Computed values

At the rVV10 level, Rn [Im-3m, cubic] (pressurized to 6 GPa) shows a volume per atom of 42.9 Å³/atom.